DFT results

The reaction Hf(NMe2)4 → Hf(NMe2)3* + NMe2* (Hf(NMe2)4 = tetrakis(dimethylamido)hafnium) at a full inhibitor layer of butylphosphonic acid (bound by BuPO3H2 → PC4H10O3* + ½ H2; 5.9 per nm²), less one molecule per cell, on bare Mo(110) surface (A = 1.54 nm², P = 10 Pa) was studied in transition-state theory on optB88-vdW//r²SCAN+rVV10 (remark: not checked against measurements; a structure isn't fully relaxed; a surface atom is drawn up, over an unknown barrier; from a constrained structure, not a true saddle; the inhibitors move aside, over an unknown barrier; the reference layer relaxed to a lower form; with estimated vibrations), where its log10 of the first-order rate constant for reaction of the adsorbed species, in s⁻¹, at 250 °C equals -80.4.

The reaction O-H* + HfCpCl3 → O-HfCl3* + CpH (HfCpCl3 = trichloro(cyclopentadienyl)hafnium) on β-Si$_3$N$_4$(0001) with mixed OH/NH termination (6.0 and 6.0 groups per nm², respectively) (A = 1.50 nm², P = 10 Pa) was studied in transition-state theory on HSE06-D3(BJ)//r²SCAN+rVV10 (remark: r2SCAN+rVV10 missed its lab check on sticking probabilities; includes a surface proton's move; the slab has a lower form; with estimated vibrations), where its log10 of the first-order rate constant for reaction of the adsorbed species, in s⁻¹, at 250 °C equals -3.5.

Within transition-state theory on HSE06-D3(BJ)//r²SCAN+rVV10, the reaction O-[C5H13O2Si]* + MoO2Cl2 → O-MoOCl2(O[C5H13O2Si])* at a full inhibitor layer of trimethoxy(propyl)silane (bound by Si(nPr)(OMe)3 + H* → SiC5H13O2* + CH4O; 2.8 per nm²) on amorphous SiO$_2$ with 4.1 OH/nm² (A = 1.45 nm², P = 10 Pa) (remark: not checked against measurements; one patch of a glass that a learned potential made; the slab has a lower form; with estimated vibrations) is found to have a log10 of the first-order rate constant for reaction of the adsorbed species, in s⁻¹, at 400 °C of 2.1.

Within transition-state theory on ωB97M-V//r²SCAN+rVV10, the reaction HfCl4 → HfCl3* + Cl* at a full inhibitor layer of ethanethiol (bound by EtSH + OH* → C2H5S* + H2O; 3.3 per nm²) on amorphous HfO$_2$ with 6.7 OH/nm² (A = 1.19 nm², P = 10 Pa) (remark: not checked against measurements; from a constrained structure, not a true saddle; one patch of a glass that a learned potential made; the top may be a constrained point on the way into the layer; with estimated vibrations) is found to have a log10 of the first-order rate constant for reaction of the adsorbed species, in s⁻¹, at 250 °C of 1.6.

Within transition-state theory on optB88-vdW//r²SCAN+rVV10, the reaction [C2F3O2]* + Hf(NMe2)4 → NMe2* + [C2F3O2]Hf(NMe2)3* (Hf(NMe2)4 = tetrakis(dimethylamido)hafnium) at a full inhibitor layer of CF3COOH (bound by CF3COOH → C2O2F3* + ½ H2; 6.3 per nm²) on bare Ru(0001) surface (A = 1.57 nm², P = 10 Pa) (remark: not checked against measurements; from a constrained structure, not a true saddle; its electronic state is in doubt; the adsorbed precursor is ionized, so this holds only at about one per cell; with estimated vibrations) is found to have a log10 of the first-order rate constant for reaction of the adsorbed species, in s⁻¹, at 250 °C of -51.9.

Within transition-state theory on rev-vdW-DF2//r²SCAN+rVV10, the reaction [C4H7O]* + Mo(PhEt)2 → [C4H7O]Mo(PhEt)* + PhEt (Mo(PhEt)2 = bis(ethylbenzene)molybdenum) at a full inhibitor layer of butanal (bound by butanal → C4H7O* + ½ H2; 4.0 per nm²), less one molecule per cell, on bare W(110) surface (A = 1.48 nm², P = 10 Pa) (remark: not checked against measurements; from a constrained structure, not a true saddle; the true top may be higher; with estimated vibrations) is found to have a log10 of the first-order rate constant for reaction of the adsorbed species, in s⁻¹, at 250 °C of -3.0.

Within transition-state theory on optB88-vdW//r²SCAN+rVV10, the reaction O-H* + Hf(MeCp)2Me2 → O-Hf(MeCp)Me2* + MeCpH (Hf(MeCp)2Me2 = dimethylbis(methylcyclopentadienyl)hafnium) on amorphous Ta$_2$O$_5$ with 4.7 OH/nm² (A = 1.27 nm², P = 10 Pa) (remark: r2SCAN+rVV10 missed its lab check on sticking probabilities; one patch of a glass that a learned potential made; the slab has a lower form; with estimated vibrations) is found to have a log10 of the first-order rate constant for reaction of the adsorbed species, in s⁻¹, at 250 °C of 0.6.

The reaction O-H* + Ru(tmm)(CO)3 → O-Ru(CO)3(tmm·H)* (Ru(tmm)(CO)3 = tricarbonyl(trimethylenemethane)ruthenium) at a full inhibitor layer of aniline (bound by aniline + OH* → C6H6N* + H2O; 4.5 per nm²) on amorphous Al$_2$O$_3$ with 7.2 OH/nm² (A = 1.11 nm², P = 10 Pa) was studied in transition-state theory on ωB97M-V//r²SCAN+rVV10 (remark: not checked against measurements; from a constrained structure, not a true saddle; one patch of a glass that a learned potential made; the slab has a lower form; with estimated vibrations), where its log10 of the first-order rate constant for reaction of the adsorbed species, in s⁻¹, at 250 °C equals -70.3.

The reaction WCl5 → WCl4* + Cl* at a full inhibitor layer of acetylacetone (enol) (bound by Hacac → C5H7O2* + ½ H2; 3.4 per nm²) on clean TiN(100) (A = 1.78 nm², P = 10 Pa) was studied in transition-state theory on rev-vdW-DF2//r²SCAN+rVV10 (remark: not checked against measurements; each molecule is taken to wait as the bound ion; the adsorbed precursor is ionized, so this holds only at about one per cell; with estimated vibrations), where its log10 of the first-order rate constant for reaction of the adsorbed species, in s⁻¹, at 400 °C equals -2.4.

The reaction Ru(dmpd)2 → Ru(dmpd)* + dmpd* (Ru(dmpd)2 = bis(2,4-dimethylpentadienyl)ruthenium) on amorphous MoO$_3$ with 4.1 × 10¹⁴ OH/cm² (model of Mo native oxide) (A = 1.46 nm², P = 10 Pa) was studied in transition-state theory on HSE06-D3(BJ)//r²SCAN+rVV10 (remark: r2SCAN+rVV10 missed its lab check on sticking probabilities; a structure isn't fully relaxed; from a constrained structure, not a true saddle; includes a surface proton's move; its electronic state is in doubt; one patch of a glass that a learned potential made; with estimated vibrations), where its log10 of the first-order rate constant for reaction of the adsorbed species, in s⁻¹, at 250 °C equals -10.0.

Within transition-state theory on HSE06-D3(BJ)//r²SCAN+rVV10, the reaction [C2H3O2]* + MoCl5 → Cl* + [C2H3O2]MoCl4* at a full inhibitor layer of acetic acid (bound by AcOH + OH* → C2H3O2* + H2O; 5.7 per nm²), less one molecule per cell, on wz-CoO(0001) with 5.7 bridging OH nm⁻², as a model of the native oxide on cobalt (A = 1.40 nm², P = 10 Pa) (remark: not checked against measurements; from a constrained structure, not a true saddle; its electronic state is in doubt; with estimated vibrations) is found to have a log10 of the first-order rate constant for reaction of the adsorbed species, in s⁻¹, at 400 °C of 9.2.

Within transition-state theory on rev-vdW-DF2//r²SCAN+rVV10, the reaction HfCpCl3 → Hf(C5H5)Cl2* + Cl* (HfCpCl3 = trichloro(cyclopentadienyl)hafnium) on W native oxide, modeled as a-WO$_3$ with 4.1 OH/nm² (A = 1.46 nm², P = 10 Pa) (remark: this method missed its lab check on sticking probabilities; one patch of a glass that a learned potential made; with estimated vibrations) is found to have a log10 of the first-order rate constant for reaction of the adsorbed species, in s⁻¹, at 250 °C of 1.5.

The reaction Si-H* + Ge2H6 → Si-GeH3* + GeH4 on 2×1-reconstructed Si(100) with both atoms of each dimer terminated by one H apiece (A = 1.18 nm², P = 10 Pa) was studied in transition-state theory on ωB97M-V//r²SCAN+rVV10 (remark: r2SCAN+rVV10 missed its lab check on sticking probabilities; with estimated vibrations), where its log10 of the first-order rate constant for reaction of the adsorbed species, in s⁻¹, at 250 °C equals -13.5.

The reaction Ru(EtCp)2 → Ru(EtCp)* + EtCp* (Ru(EtCp)2 = bis(ethylcyclopentadienyl)ruthenium) at a full inhibitor layer of 1-octanethiol (bound by OctSH → C8H17S* + ½ H2; 6.1 per nm²) on bare Cu(111) surface (A = 1.48 nm², P = 10 Pa) was studied in transition-state theory on optB88-vdW//r²SCAN+rVV10 (remark: not checked against measurements; from a constrained structure, not a true saddle; the inhibitors move aside, over an unknown barrier; with estimated vibrations), where its log10 of the first-order rate constant for reaction of the adsorbed species, in s⁻¹, at 250 °C equals -110.1.

The reaction Ge-H* + Ge2H6 → Ge-GeH3* + GeH4 on Si0.5Ge0.5(100)-(2×1), with one H on each dimer atom (1.22 nm² cell, gas at 10 Pa) was studied in transition-state theory on optB88-vdW//r²SCAN+rVV10 (remark: r2SCAN+rVV10 missed its lab check on sticking probabilities; one random arrangement of the alloy; with estimated vibrations), where its log10 of the first-order rate constant for reaction of the adsorbed species, in s⁻¹, at 250 °C equals -6.4.

Within transition-state theory on HSE06-D3(BJ)//r²SCAN+rVV10, the reaction aniline → NHPh* + H* (by N-H scission) on hydroxylated monoclinic ZrO2(-111), with 4.5 bridging OH per nm² (1.33 nm² cell, gas at 10 Pa) (remark: r2SCAN+rVV10 missed its lab check on sticking probabilities; includes a rearrangement of the surface; with estimated vibrations) is found to have a log10 of the first-order rate constant for reaction of the adsorbed species, in s⁻¹, at 250 °C of 4.8.